crystal  symmetry  theory  heat of formation [eV per atom]
WHfO4  C2/m, monoclinic  GGA-PBEsol  -2.61